DFT results

Task: estimate the PBEsol on r2SCAN geometries result for one impact of a neutral 35 eV Ar atom on Si0.5Ge0.5(100)-2×1 passivated with one chlorine atom per dimer atom (incidence normal to the surface, impact site 0.1 Å from the uppermost Si atom, passing 0.64 Å from Cl sitting 1.9 Å above the top and 0.10 Å from Si sitting at the top, target at 0 K) (remark: not checked against measurements; the slab is thin for this impact; one trajectory, not a mean).
Answer: lasting energy change (of the relaxed slab and whatever left it, at rest, over the untouched slab and the free projectile) 4.50 eV

Q: What does DFT-r2SCAN give for one impact of a neutral 50 eV Ar atom on Si(111), with one H on each top Si atom, after 5.2 exchanges per nm² of H for F (incident along the normal, on a line that passes 1.28 Å from F 1.6 Å above the top and 1.25 Å from Si 0.1 Å below the top, slab at 0 K) (remark: not checked against measurements; a longer run might end differently; one trajectory, not a mean)?
A: The lasting energy change (of the relaxed slab holding the Ar and whatever left it, at rest, over the untouched slab and the free projectile) is 11.60 eV.